Formula & Case & Theory & Remark & Core-level Ti 2p3/2 binding energy (from the Fermi level, calibrated to one measured line) [eV] \\
\hline
TiSi$_{2}$(001) (Strukturbericht C54, clean surface) & surface Ti atom (bonded to 8 Si, and to 2 F and W of the adsorbate; 0.2 Å above the adsorbate-free surface's top heavy atom) beside intact adsorbed WF6, at a coverage of 0.64/nm² & RPBE ΔSCF on r2SCAN+rVV10 geometries & its lab check passed, but had no case like this; the thin slab distorts; the surface is metastable, as it has a lower form; its calibration, in a metal, may not carry over; at best metastable, as a reacted form is lower & 454.36 \\
pristine TiN (100) facet & surface Ti atom (bonded to 5 N, and to O of the adsorbate; 0.1 Å below the adsorbate-free surface's top heavy atom; one of 2 alike) beside intact adsorbed hexafluoroacetylacetone (enol), at a coverage of 0.86/nm² & r2SCAN ΔSCF on r2SCAN+rVV10 geometries & its lab check passed, but had no case like this; its calibration, in a metal, may not carry over; at best metastable, as a reacted form is lower & 455.00 \\